Compound & System & Theory & Remark & Deepest defect energy level above the VBM or below the CBM, whichever is closer (DFT-HSE06) [eV] & Dopant donor ionisation energy from the conduction-band edge calculated with HSE06 [eV] \\
\hline
NaCl-type CaSe & calcium-site lanthanum (La$_{\mathrm{Ca}}$) & a hydrogen-like model (on r2SCAN+rVV10's band mass) & a hydrogen-like estimate & 0.05 & 0.05 \\